Calculated properties

Compound, Case, Method, Remark, C_Q(¹⁷O) [MHz]
amorphous InGaZnO4 of low density (4.75 g/cm³), "O atom (bonded to 3 In and 1 Zn at 2.05 to 2.61 Å), defect-free, quenched sample 8", HSE06 on r2SCAN geometries, such values missed their lab check; a learned potential made the glass, -3.02